MgWMo2Se6 (space group P-1), no spin by r²SCAN+rVV10 -> energy of formation -0.70 eV/atom